BeCd3Te4 (P-4m2) | r2SCAN | ΔE_f -0.49 eV atom⁻¹
PbInScI6 (P312, no. 149) | WC | ΔE_f -1.24 eV atom⁻¹